Computed values

1. Ti (P63/mmc), free-standing [2-1-10] nanowire (d = 1.16 nm), 18 atoms per unit cell, competing magnetic state with local moments up to 0.79 μ_B summing to 1.44 μ_B: PBEsol on rescaled r2SCAN geometries (remark: partly reconstructed from the ideal cut; a lower magnetic state may have been missed) energy per 18-atom cell above the magnetic state with local moments of up to 0.79 μB totaling 1.5 μB -0.001 eV